DFT results

At the MACE-MPA-0 (machine-learned potential) level, wolframite-type scandium tantalate (P2/c) shows an energy relative to the P-4m2 structure of -155.9 meV/atom.
According to revTPSS, aluminum tantalate (AlTaO4) (P2/c) (remark: doubtful: it includes the strain energy of another functional's geometry) has an energy relative to the P-4m2 structure of -191.3 meV/atom.